Simulation summary

ZrTi2Pt3Si3 (space group P3m1, No. 156), substitutional Ga impurity at the Si site (site 1 of 3), 1/12 substitution by DFT-r2SCAN => ΔE_sub 0.81 eV
Ca2Pd6Si (space group R-3m, No. 166), substitutional Sn impurity at the Si site, 1/4 substitution by DFT-r2SCAN => ΔE_sub 1.41 eV
Ti2Pt3S5Se5 (space group P1), Bi substituting for Ti (next to 3 S and 3 Se), 1 in 4 by TM (remark: doubtful: it includes the strain energy of another functional's geometry) => ΔE_sub 3.67 eV
PbNbF6 (space group Fm-3m, No. 225), substitutional Ta impurity at the Nb site, 1/4 substitution by DFT-PBEsol => ΔE_sub -0.12 eV
LaLuO3 (space group Pnma), Ti substituting for Lu, 1 in 8 by SevenNet-l3i5 (machine-learned potential) => ΔE_sub 1.98 eV
MgScTiS4 (space group Imma, No. 74), substitutional Co impurity at the Ti site, 1/4 substitution by DFT-HSE06 => ΔE_sub 2.59 eV
ordered In0.375Ga0.625Se0.75S0.25 (space group Pm, No. 6), substitutional Al impurity at the Ga site (site 4 of 5), 1/10 substitution by PET-OMat-S+D3(BJ) (machine-learned potential) => ΔE_sub -0.35 eV
Y4SiAs2Se (space group I-4m2, No. 119), substitutional P impurity at the As site (site 2 of 2), 1/8 substitution by DFT-PBEsol => ΔE_sub -0.19 eV